First-principles data

According to LDA, a Mo atom occupying a Cr lattice site (Mo(Cr)) in CrFeAl2 (P4/mmm) (1 in 8) has a density of states within about 0.4 eV of the Fermi level of 0.907 states/eV per atom, a spin polarisation near the Fermi level of 2.47 % and a largest spin moment on one atom of 2.184 μB.

At the SCAN level, Fe substituting for Cr in Cr (Im-3m) (1 in 32) shows a density of states within about 0.4 eV of the Fermi level of 0.685 states/eV per atom, a spin polarisation near the Fermi level of 5.91 %, a net spin moment of the cell of 2.822 μB and a largest spin moment on one atom of 2.412 μB.